Simulation summary

formula, symmetry, theory, remark, formation energy [eV per atom]
PbHgS2, R3m, LDA, -, -0.26
Ag2 Au1 Sn1, No. 225, r²SCAN, doubtful: it includes the strain energy of another functional's geometry, 0.07